{"formula": "InZnAsTe", "sg": "Pmn21, orthorhombic", "xc": "HSE06", "E_f [eV per atom]": -0.47}
{"formula": "Cu2GeTeS2", "sg": "Imm2, orthorhombic", "xc": "HSE06", "E_f [eV per atom]": -0.35}
{"formula": "In3Sr4Ge", "sg": "Pmm2, orthorhombic", "xc": "r2SCAN", "E_f [eV per atom]": -0.59}
{"formula": "Mg5Sc4Ho", "sg": "P4/mmm, tetragonal", "xc": "r2SCAN", "E_f [eV per atom]": -0.05}
{"formula": "Zr3Se2S2", "sg": "C2/m, monoclinic", "xc": "r2SCAN", "E_f [eV per atom]": -1.71}
{"formula": "BiNaO3", "sg": "Pnma, orthorhombic", "xc": "r2SCAN", "E_f [eV per atom]": -1.24}
{"formula": "wurtzite BeSe", "sg": "P63mc", "xc": "r2SCAN", "E_f [eV per atom]": -0.93}
{"formula": "TbLiSe2", "sg": "R-3m, rhombohedral", "xc": "r2SCAN", "E_f [eV per atom]": -1.96}
{"formula": "CsSbTeO6", "sg": "Imma", "xc": "r2SCAN", "E_f [eV per atom]": -1.53}
{"formula": "PbS2", "sg": "P-3m1, trigonal", "xc": "HSE06+D3", "E_f [eV per atom]": -0.01}
{"formula": "Cu2OsHf3", "sg": "P-3m1, trigonal", "xc": "r2SCAN", "E_f [eV per atom]": -0.36}
{"formula": "Rh2BaGe2", "sg": "I4/mmm, tetragonal", "xc": "r2SCAN", "E_f [eV per atom]": -0.82}
{"formula": "PdFeNi2O6", "sg": "R3, rhombohedral", "xc": "r²SCAN+U", "E_f [eV per atom]": -1.06}
{"formula": "NbTaB3", "sg": "Cmcm, orthorhombic", "xc": "r2SCAN", "E_f [eV per atom]": -0.82}
{"formula": "SnSr4N4", "sg": "P-1, triclinic", "xc": "HSEsol", "E_f [eV per atom]": -0.61}
{"formula": "wurtzite-stannite HgCu2SiSe4", "xc": "r2SCAN", "E_f [eV per atom]": -0.35}
{"formula": "Ni5Nb2", "sg": "Ibam, orthorhombic", "xc": "r2SCAN", "E_f [eV per atom]": -0.20}
{"formula": "Ta2WRu", "sg": "Fm-3m", "xc": "r2SCAN", "E_f [eV per atom]": -0.32}
{"formula": "BiMgCa", "sg": "P4/nmm, tetragonal", "xc": "r²SCAN+rVV10", "E_f [eV per atom]": -0.58}
{"formula": "Cd2MgTe3", "sg": "Imm2, orthorhombic", "xc": "r2SCAN", "E_f [eV per atom]": -0.73}
{"formula": "La2W3O12", "sg": "C2/c", "xc": "HSE06", "E_f [eV per atom]": -2.69, "expt.": "formation enthalpy -4540 kJ/mol"}
{"formula": "Au3In2Ga", "sg": "Cmcm", "xc": "r2SCAN", "E_f [eV per atom]": -0.25}
{"formula": "VTiCrS4", "sg": "Cm, monoclinic", "xc": "r2SCAN", "E_f [eV per atom]": -1.33}
{"formula": "Cu2SnSe2S", "sg": "Cc", "xc": "HSE06", "E_f [eV per atom]": -0.40}
{"formula": "Ga2Ir", "sg": "Fddd, orthorhombic", "xc": "r²SCAN+rVV10", "E_f [eV per atom]": -0.35}
{"formula": "SnC2O4", "sg": "C2/c, monoclinic", "xc": "r²SCAN+rVV10", "E_f [eV per atom]": -1.26}
{"formula": "Cu2ScLaSi2", "sg": "P-3m1, trigonal", "xc": "r2SCAN", "E_f [eV per atom]": -0.69}
{"formula": "ordered ZnGe0.5Si0.5P2", "sg": "I-4, tetragonal", "xc": "r²SCANh", "E_f [eV per atom]": -0.36}
{"formula": "TaMn2Pt9", "sg": "P4/mmm", "xc": "r2SCAN", "E_f [eV per atom]": -0.62}
{"formula": "tetradymite-type Hf2PTe2", "sg": "R-3m", "xc": "r2SCAN", "E_f [eV per atom]": -1.17}
{"formula": "Mg2InGe2", "sg": "P4/mbm", "xc": "r2SCAN", "E_f [eV per atom]": -0.03}
{"formula": "AgCdGaTe3", "sg": "Cm", "xc": "r2SCAN", "E_f [eV per atom]": -0.40}